Simulation summary

trigonal Li2HfF6 (space group P-31m), Al substitutional on Hf by r²SCAN with HSE06 band edges (remark: further charges may be stable) => PL FWHM (300 K, electron capture, initial charge 0) 1.11 eV